First-principles data

[r2SCAN] K₃CaHP₂O₈ (space group C2/m, #12), neutral calcium vacancy, supercell of 60 atoms: net μ_spin per cell = 2 Bohr magnetons, largest atomic spin magnetic moment = 0.204 Bohr magnetons
[LDA] ScRhAu2 (space group I4/mmm), (100) surface, 9.7 Å film: calculated bandgap energy = 0.00 eV
[r2SCAN+rVV10] Ta₂W₃S₉Se (space group R3m, #160), neutral tungsten vacancy (site 2 of 3), vs. pure elements, 45 atoms/cell: energy of formation = 5.67 eV
[MS-B86bl] Cr₂₃C₆ (space group Fm3̄m, #225), scandium dopant on a chromium site (12-fold site), 1-in-23 replacement: ΔE_sub = 0.27 eV
[r2SCAN] Th₃Pt₄ (space group R3̄, #148), neutral platinum vacancy (site 3 of 3), Th-rich case, periodic cell with 28 atoms: energy of formation = 0.23 eV
[r2SCAN] Ru9Ir5 (space group P3m1), Co substituting for Ru (site 4 of 9), 11.1% Co (remark: doubtful): net μ_spin per cell = 1.971 Bohr magnetons
[vdW-DF-C09] AgZnPO₄ (space group I4̄, #82), silicon dopant on a phosphorus site, 1-in-5 replacement: net μ_spin per cell = 0.998 Bohr magnetons, largest atomic spin magnetic moment = 0.120 Bohr magnetons
[PBEsol] ZrPd₇As₂ (space group I4/mmm, #139), (100) surface plane, t_film = 4.0 Å: work function φ = 4.66 eV
[HSE06] Nb₄W₂Mo₃ (space group P3̄m1, #164), (112̄0) surface plane, t_film = 9.0 Å: calculated bandgap energy = 0.00 eV
[HSE06] YZn₃, slab cut parallel to the (001) plane, ~10 Å thick, outermost Zn replaced by Cd (remark: doubtful): density of electronic states g(E) within roughly 0.2 eV on either side of the Fermi level = 0.416 states/eV per atom
[HSEsol] In₂AlNAs₂ (space group P3m1, #156): calculated bandgap energy = 0.00 eV
[HISS] IrSi (space group P2₁/c, #14), (010) surface plane, t_film = 20.5 Å (remark: doubtful: it includes the strain energy of another functional's geometry): surface energy per unit area = 2.54 J/m²